1. ZrCu2Se3 [No. 12]: HSE06 hybrid DFT highest zone-centre vibration of the computed cell 278.0 cm⁻¹
2. PtNiCuRu [Pmmm]: PET-OMat-S (machine-learned potential) highest zone-centre vibration of the computed cell 262.5 cm⁻¹
3. Cu3As [Pm-3m]: r2SCAN meta-GGA highest zone-centre vibration of the computed cell 337.3 cm⁻¹
4. InAgBr2I2 [No. 1]: r2SCAN meta-GGA highest zone-centre vibration of the computed cell 218.4 cm⁻¹